Compound & Functional & Remark & Bond dissociation enthalpy at 298 K [kJ/mol] \\
\hline
gas-phase reaction Fe(CO)3 → Fe(CO)2 + CO & CCSD(T)//PBE0-D3(BJ) & a large T1 diagnostic; the program warned about an electronic state & 121.8 \\